Computed values

Compound	Symmetry	Case	Functional	Result
NaTiSSe	Pmm2, no. 25	+1% biaxial strain in the (001) plane	DFT (LDA)	maximum distance from Na to its first-shell neighbors 2.796 angstrom; out-of-plane strain normal to (001) -1.123 %
NaAgH2O2	P2_12_12, no. 18	+3% uniaxial strain along [100]	DFT-PBEsol	maximum distance from Na to its first-shell neighbors 2.330 angstrom; mean transverse normal strain -0.955 %
orthorhombic NaTaO3	Pnma, no. 62	at 4 GPa	DFT-PBEsol	maximum distance from Na to its first-shell neighbors 2.692 angstrom; dilatation ΔV/V -2.944 %
Na3BiO4	Cmmm, no. 65	-	DFT-PBEsol	maximum distance from Na to its first-shell neighbors 2.669 angstrom
monoclinic NaN3	-	at 4.5 GPa	DFT-PBEsol	maximum distance from Na to its first-shell neighbors 2.411 angstrom; dilatation ΔV/V -16.14 %
NaYC2O6	C2, no. 5	+1.6% uniaxial strain along [100]	DFT-PBE	maximum distance from Na to its first-shell neighbors 2.631 angstrom; mean transverse normal strain -0.373 %
NaMnO2	P2/c, no. 13	-0.8% biaxial strain in the (010) plane	DFT-PBEsol	maximum distance from Na to its first-shell neighbors 2.389 angstrom; out-of-plane strain normal to (010) 0.453 %
ordered NaCl0.6I0.4	C2/m, no. 12	-1% biaxial strain in the (001) plane	DFT-PBE	maximum distance from Na to its first-shell neighbors 3.312 angstrom; out-of-plane strain normal to (001) 0.803 %
NaH4BO4	P21/c	at 2 GPa	PBE+D3(BJ)	maximum distance from Na to its first-shell neighbors 2.448 angstrom; dilatation ΔV/V -5.405 %
NaHZnSiO4	P2_12_12_1, no. 19	-	DFT-PBEsol	maximum distance from Na to its first-shell neighbors 2.782 angstrom
alpha-Na2IrO3	-	-1.5% biaxial strain in the (001) plane	DFT-PBE	maximum distance from Na to its first-shell neighbors 2.505 angstrom; out-of-plane strain normal to (001) 1.114 %
NaFeMnO4	Imma, no. 74	-1.5% uniaxial strain along [001]	DFT-PBE	maximum distance from Na to its first-shell neighbors 2.173 angstrom; mean transverse normal strain 0.625 %
Na2AgBi3S6	C2/m, no. 12	-1% biaxial strain in the (001) plane	DFT-PBE	maximum distance from Na to its first-shell neighbors 2.999 angstrom; out-of-plane strain normal to (001) 1.139 %
Na2FeO3	Cmc2_1, no. 36	-0.5% biaxial strain in the (001) plane	DFT-PBEsol	maximum distance from Na to its first-shell neighbors 2.381 angstrom; out-of-plane strain normal to (001) 0.617 %
Na2ZnBr4	Pnma, no. 62	-0.8% biaxial strain in the (001) plane	DFT-PBEsol	maximum distance from Na to its first-shell neighbors 2.990 angstrom; out-of-plane strain normal to (001) 0.601 %
Na2SO4-V	-	+3% biaxial strain in the (001) plane	DFT-r2SCAN	maximum distance from Na to its first-shell neighbors 2.529 angstrom; out-of-plane strain normal to (001) -1.095 %
NaMgF3	Pnma	+3% uniaxial strain along [100]	DFT-PBEsol	maximum distance from Na to its first-shell neighbors 2.698 angstrom; mean transverse normal strain -0.782 %
NaFeF3	Cmcm, no. 63	+1.5% biaxial strain in the (010) plane	DFT-PBE	maximum distance from Na to its first-shell neighbors 2.625 angstrom
NaYZr2O6	Amm2, no. 38	at 1.5 GPa	DFT-PBE	maximum distance from Na to its first-shell neighbors 2.412 angstrom; dilatation ΔV/V -1.211 %
ordered AgNaCl1.5Br0.5	Pmm2, no. 25	+0.8% biaxial strain in the (001) plane	DFT-PBE	maximum distance from Na to its first-shell neighbors 2.994 angstrom; out-of-plane strain normal to (001) -0.785 %
ordered NaSbTe0.5Se1.5	Pm, no. 6	-2% biaxial strain in the (001) plane	DFT-PBEsol	maximum distance from Na to its first-shell neighbors 3.148 angstrom; out-of-plane strain normal to (001) 1.909 %
monoclinic NaOH	P21/m	-1.5% uniaxial strain along [010]	DFT-PBEsol	maximum distance from Na to its first-shell neighbors 2.763 angstrom; mean transverse normal strain 0.279 %
NaZnHBr2	Pmmm, no. 47	at 5 GPa	DFT-PBEsol	maximum distance from Na to its first-shell neighbors 2.987 angstrom; dilatation ΔV/V -9.806 %
NaSbSTe	Pmm2, no. 25	at 4 GPa	DFT-PBE	maximum distance from Na to its first-shell neighbors 2.926 angstrom; dilatation ΔV/V -9.887 %